First-principles data

crystal, symmetry, functional, result
BaCaGa2Pd2, P-3m1, r²SCAN, "absorption cross section per particle volume (C_abs/V) for a small sphere immersed in water, 400 to 700 nm 36 μm²/μm³; absorption cross section per particle volume (C_abs/V) for a small sphere immersed in water, 700 to 1350 nm 4.5 μm²/μm³"
CrInNa2O4, P2/m, r²SCAN+U, splitting between the top valence band and the next same-spin band 0.00 eV